First-principles data

RuNbK₂O₆ (Fm-3m) by HSE06 (remark: doubtful: a missing or small moment may come from starting with too little spin, or none) -> theoretical band gap 0.00 eV